Crystal; Space group; Case; lab value; Functional; Remark; Result
hexagonal Mg5Bi; P-62m; (10-10) slab, 19.2 Å thick film; -; r²SCAN; -; E_surf 0.71 J/m2
InN; -; -; band gap = 0.68 eV (300 K, direct); B3PW91; -; "theoretical widest band gap in the vicinity of the Fermi level 0.995 eV; theoretical E_gap (HOMO-LUMO) 0.995 eV"
orthorhombic NaLiCuAs; Ama2; -; -; PBEsol+U; -; cell volume per atom 18.2 Å³ per atom
tetragonal Sr2Ag4ZnAl3; P-4m2; neutral vacant strontium site, 40-atom supercell; -; r²SCAN; -; "mean outward relaxation of the nearest neighbours around the defect -0.044 Å; maximum change in position of a host atom 0.212 Å"
orthorhombic InCrS3; Cmc2_1; -; -; HSE06; -; electron effective mass m* 0.96 mₑ
L10 NbIr; -; molybdenum at the iridium position, 1 in every 16 substituted; -; HSE06; doubtful: it includes the strain energy of another functional's geometry; substitution energy 1.91 eV
PdNi2; P-3m1; (10-10) surface, 9.0 Å film; -; HSE06; -; theoretical band gap 0.00 eV
orthorhombic MgH2OCl2; Pnma; (100) slab, 8.8 Å thick film; -; BLYP; -; ionization potential (IP) 6.79 eV